Within DFT-r2SCAN, the Sr 3d core level of PuSrKF6 [#163] (reference: strontium, in space group 225) is found to have a BE relative to the VBM of 135.02 eV, a core-level ΔEb of 0.82 eV, a core-level binding energy shift due to initial-state effects of -1.91 eV and a core-level shift due to final-state effects of 2.72 eV. The Si 2p core level of clinopyroxene zinc metasilicate (reference: silicon, in space group 227) was studied in DFT-r2SCAN, where its BE relative to the VBM equals 99.78 eV, its core-level ΔEb equals 0.99 eV, its core-level binding energy shift due to initial-state effects equals -1.28 eV and its core-level shift due to final-state effects equals 2.27 eV. The Zr 3d5/2 core level of Hf2ZrN4 [Cmcm] was studied in DFT-HSE06, where its BE relative to the VBM equals 178.86 eV. Within DFT-HSE06, the Se 3d5/2 core level of In2Se3 [P-3m1] is found to have a BE relative to the VBM of 52.10 eV. Within DFT-HSE06, the N 1s core level of 3R β-copper thiocyanate [#160] is found to have a BE relative to the VBM of 397.62 eV. Within DFT-r2SCAN, the Te 3d core level of zinc telluride [#181] (reference: NiTe2, in space group 164) is found to have a BE relative to the VBM of 572.48 eV, a core-level ΔEb of -0.14 eV, a core-level binding energy shift due to initial-state effects of -0.96 eV and a core-level shift due to final-state effects of 0.81 eV. Within DFT-HSE06, the B 1s core level of Cu2AlBS4 [I-4] is found to have a BE relative to the VBM of 189.53 eV. The B 1s core level of Ba3Si2B6O16 [#2] was studied in DFT-HSE06, where its BE relative to the VBM equals 188.81 eV. Within DFT-HSE06, the Al 2p3/2 core level of chalcopyrite silver aluminum diselenide [#122] is found to have a BE relative to the VBM of 73.15 eV. The O 1s core level of monoclinic aluminium niobate (reference: IrO2, in space group 136) was studied in DFT-r2SCAN, where its BE relative to the VBM equals 528.05 eV, its core-level ΔEb equals -1.95 eV, its core-level binding energy shift due to initial-state effects equals -3.74 eV and its core-level shift due to final-state effects equals 1.79 eV. The In 3d5/2 core level of h-yttrium indium oxide was studied in DFT-HSE06, where its BE relative to the VBM equals 439.46 eV. The Bi 4f core level of half-Heusler BiRhHf (reference: bismuth, in space group 166) was studied in DFT-r2SCAN, where its BE relative to the VBM equals 156.89 eV, its core-level ΔEb equals -0.11 eV, its core-level binding energy shift due to initial-state effects equals -0.23 eV and its core-level shift due to final-state effects equals 0.13 eV. The Zn 2p core level of Zn3V2O8 [Cmce] (reference: zinc, in space group 194) was studied in DFT-r2SCAN, where its BE relative to the VBM equals 1019.48 eV, its core-level ΔEb equals -2.32 eV, its core-level binding energy shift due to initial-state effects equals -4.24 eV and its core-level shift due to final-state effects equals 1.92 eV. Within DFT-r2SCAN, the Al 2p core level of Al2InSb3 [#9] (reference: aluminium, in space group 225) is found to have a BE relative to the VBM of 72.92 eV, a core-level ΔEb of 0.22 eV, a core-level binding energy shift due to initial-state effects of -0.15 eV and a core-level shift due to final-state effects of 0.36 eV. Within DFT-HSE06, the Lu 4d5/2 core level of Lu4Ba3O9 [#155] is found to have a BE relative to the VBM of 187.42 eV. Within DFT-r2SCAN, the O 1s core level of OsK4O6 [#167] (reference: IrO2, in space group 136) is found to have a BE relative to the VBM of 527.63 eV, a core-level ΔEb of -2.37 eV, a core-level binding energy shift due to initial-state effects of -3.33 eV and a core-level shift due to final-state effects of 0.96 eV.